Computed values

Formula	Space group	Case	Functional	Remark	Result
4H-SiC	P63mc	B on Si's site next to Ge on Si's site, 4H polytype, charge 0, spin 1/2, on the hexagonal site of Si and the hexagonal site of Si, about C1 symmetry, nucleus: C with 4 Si at 1.89 to 1.90 Å, 2.96 Å from the atom with the most spin	hybrid DFT (HSE06)	-	¹³C Fermi contact term a 12.9 MHz; ¹³C anisotropic hyperfine parameter b (A∥ = a + 2b) 6.25 MHz; site spin magnetisation (Voronoi-cell integration) 0.055 electrons; N_s↑ − N_s↓ in the atom's PAW sphere 0.003 electrons; net p-electron spin within the atom's projector augmented-wave sphere 0.033 electrons
carbon	Fd-3m	Be–B complex (BeC–BC), charge 0, spin 1/2, about Cs symmetry, nucleus: C with 4 C at 1.52 to 1.56 Å, 1.52 Å from the atom with the most spin	hybrid DFT (HSE06)	probably depends on the cell's size	¹³C Fermi contact term a -4.68 MHz; ¹³C anisotropic hyperfine parameter b (A∥ = a + 2b) 2.69 MHz; site spin magnetisation (Voronoi-cell integration) 0.013 electrons; net p-electron spin within the atom's projector augmented-wave sphere 0.007 electrons